* Ru(C6H6)(chd) adsorbed on Ru(10-11), chd: 1,3-cyclohexadiene: rev-vdW-DF2 nearest surface Ru distance from adsorbate C 2.23 angstrom, max. Ru-C bond length (adsorbate) 2.37 angstrom, longest C-C bond length in the adsorbate 1.54 angstrom